Computed values

When the (100) facet of CaAgCuSi2 (I-4m2) (4.1 Å film) is calculated with r²SCAN, the mean density of states in a window of roughly ±0.2 eV centred on EF is 0.583 states/eV per atom.

When a (001) slab of Ta2W (about 10 Å thick, with V for the outermost Ta) is calculated with GGA-PBEsol, the mean density of states in a window of roughly ±0.2 eV centred on EF is 1.293 states/eV per atom, the spin polarization near the Fermi level is 45.55 % and the maximum local spin moment is 0.820 μ_B.

When the (100) facet of YPd2Si (Pnma) (3.6 Å film) is calculated with HSE, the mean density of states in a window of roughly ±0.2 eV centred on EF is 0.537 states/eV per atom.

When Ag5Cu4 (Fmmm) is calculated with optB88-vdW, the mean density of states in a window of roughly ±0.2 eV centred on EF is 0.273 states/eV per atom.

We ran r2SCAN+rVV10 on the (11-20) surface of CoCu2Al3 (P3m1) (4.1 Å film) and found that its mean density of states in a window of roughly ±0.2 eV centred on EF is 0.377 states/eV per atom, its spin polarization near the Fermi level is -6.38 % and its maximum local spin moment is 1.733 μ_B.

We ran HSEsol on the (101) facet of CaNi4Sn2 (I4/mcm) (8.1 Å film) and found that its mean density of states in a window of roughly ±0.2 eV centred on EF is 0.388 states/eV per atom.

When MgLaNi2Ga2 (P-3m1) is calculated with TM, the mean density of states in a window of roughly ±0.2 eV centred on EF is 0.631 states/eV per atom.

We ran r2SCAN+rVV10 on the (100) surface of NiAgCu2 (I4/mmm) (7.5 Å film) (remark: doubtful) and found that its mean density of states in a window of roughly ±0.2 eV centred on EF is 0.569 states/eV per atom.

We ran r2SCAN+D3(BJ)-ATM on the (110) facet of Ba3Au3Ag2 (Cmcm) (8.8 Å film) and found that its mean density of states in a window of roughly ±0.2 eV centred on EF is 0.582 states/eV per atom.

Experiment gives Co (phase not stated) an ordered moment of 1.71 μB (for Co, net of 3d and 4s parts, neutron diffraction). When cobalt (P6/mmm) is calculated with r²SCAN, the mean density of states in a window of roughly ±0.2 eV centred on EF is 0.799 states/eV per atom, the average electron speed at the Fermi level is 3.508 10⁵ m/s, the spin polarization near the Fermi level is -67.85 %, the maximum local spin moment is 1.934 μ_B and the atomic orbital magnetic moment (most magnetic element) is 0.070 μ_B.

We ran TM on the (110) facet of LaAgZn2 (Fm-3m) (4.8 Å film) and found that its mean density of states in a window of roughly ±0.2 eV centred on EF is 0.672 states/eV per atom.

We ran BEEF-vdW on the (11-20) facet of ordered YP0.8Sb0.2 (R-3m) (8.0 Å film) and found that its mean density of states in a window of roughly ±0.2 eV centred on EF is 0.163 states/eV per atom.

We ran optB86b-vdW on Nb5Te (Cmmm) and found that its mean density of states in a window of roughly ±0.2 eV centred on EF is 0.727 states/eV per atom.

When Ca6Mg2N (Fm-3m) is calculated with GGA-PBEsol, the mean density of states in a window of roughly ±0.2 eV centred on EF is 0.888 states/eV per atom, the polycrystalline shear modulus in the Voigt-Reuss-Hill approximation is 13.80 GPa, the Young's modulus (Voigt–Reuss–Hill average) is 35.66 GPa, the elastic modulus C11 is 37.06 GPa, the elastic modulus C12 is 24.45 GPa and the elastic modulus C44 is 23.13 GPa.

When the (100) facet of YbCr2Si2 (I4/mmm) (3.7 Å film) is calculated with mBEEF, the mean density of states in a window of roughly ±0.2 eV centred on EF is 0.628 states/eV per atom and the spin polarization near the Fermi level is -13.12 %.

We ran r²SCAN on the (11-20) surface of Nb2V2CN3 (P3m1) (5.8 Å film) and found that its mean density of states in a window of roughly ±0.2 eV centred on EF is 0.288 states/eV per atom, its spin polarization near the Fermi level is 44.00 % and its maximum local spin moment is 1.249 μ_B.